DFT results

Calculations on a neutral W vacancy in Ta2WSi2 [P4/mbm] (30-atom cell, from the pure elements) with PET-OMAD-S (machine-learned potential) yield a defect formation energy of 1.89 eV.